Ni(C2H5)Cl adsorbed on Ni(111); rev-vdW-DF2; q_Bader(ads) -0.33 e; adsorbate-induced work function change, one adsorbate per 0.85 nm² -0.51 eV; top harmonic vibrational frequency of the adsorbed species 2978 cm^-1
Al on Si's site near the interface of nitrided SiO2 on the polar faces of 4H-SiC, 3.1 Å into the 4H-SiC from interface 1, the Si face, (0001), of 4H-SiC against nitrided SiO2; HISS (remark: one site in one model; the same calculation in HSE06 missed its lab check); position of the 0/-1 charge transition level relative to the valence-band maximum of 4H-SiC 0.26 eV
zinc indium gallium oxide ZnInGaO₄ (space group #160), Be substituting for Ga, ordered cell, defect charge -1, defect density 1e20 cm⁻³, scattering by free carriers not included; r2SCAN + T-matrix and Boltzmann transport (remark: this method missed its lab check on dopants that give free carriers; the defect's scattering is probably a little low; the real, disordered material conducts heat much less well); in-plane (⊥ c) lattice thermal conductivity at 300 K 22.8 W/(m·K); phonon thermal conductivity parallel to the c-axis at T = 300 K 17.8 W/(m·K)
(001)-oriented polar orthorhombic HfO₂ (space group Pca2_1) between short-circuited zirconium-terminated ZrN(111) electrodes, monodomain film of 8 cation layers, rocksalt ZrN electrodes strained to the film lattice, sharp interfaces, P relative to cubic fluorite; TASK on r2SCAN+rVV10 geometries (remark: the same calculation in HSE06 missed its lab check; the electrode is strained by up to 6.9%); Schottky barrier for electrons ΦBn (P away from the contact) 1.50 eV; n-type SBH (polarization into the interface) 0.83 eV; depth of the valence-band maximum below the electrode Fermi level (P away from the interface) 4.30 eV; φBp at the interface where P points from the film into the electrode 4.98 eV
rutile modification of TiO₂, (100) film at -0.5% biaxial strain, space group Pnnm, the ideal rutile cell's axes, single domain at 0 K and fixed strain; GGA-PBEsol (remark: the same calculation in r2SCAN+rVV10 missed its lab check; its symmetry isn't settled; undoped rutile TiO2 comes out much too soft); mean zero-frequency dielectric permittivity ε(0) 500; static εr perpendicular to the film surface 405; εs along a 405; static permittivity εb 315; static dielectric constant along c 780
gas-phase reaction AlF3(OH2) → AlF3 + H2O; a collision-limit estimate on r2SCAN-D4//PBE0-D3(BJ) (remark: not checked against measurements); log10 of an upper bound on the high-pressure rate constant in s⁻¹ at 200 °C 2.5; log10 of an upper bound on the high-pressure rate constant in s⁻¹ at 300 °C 4.9; log10 of an upper bound on the high-pressure rate constant in s⁻¹ at 400 °C 6.5
N/ZrN(100) (single adatom, bare surface); r2SCAN+rVV10 (remark: not checked against measurements; the program warned about an electronic state); Eb of the adatom relative to the free atom (negative = bound) -4.439 eV
gaseous ZrH2F2, name: difluorodihydridozirconium; ωB97M-V//ωB97X-D3(BJ); proportion of H 1s character in the vertically ionised molecular orbital 64 %; proportion of Zr 4d character in the vertically ionised molecular orbital 28 %; share of the vertical-ionization hole orbital not accounted for by the isolated atoms' occupied shells 4 %; rms radius of the orbital vacated by ionization without geometry relaxation 1.7 Å